Calculated properties

- Sn2PtS4Se2, sheet, -0.8% equibiaxial in-plane strain: DFT (PBE) electron affinity 4.79 eV